Calculated properties

Within PBEsol+DMFT at 600 K with a fixed double counting, paramagnetic, TiFeSb [F-43m] (double counting: fixed, kelvin: 600) is found to have an energy gap from paramagnetic DMFT of 0.0 eV, a correlation-induced mass enhancement calculated with DMFT of 2.0, a Sommerfeld coefficient γ per formula unit from DMFT of 39.0 mJ/(mol K²), a maximum persistent local magnetic moment along one axis in the paramagnetic state (DMFT) of 1.0 μ_B and a maximum instantaneous local moment along a single axis (DMFT) of 1.88 μ_B.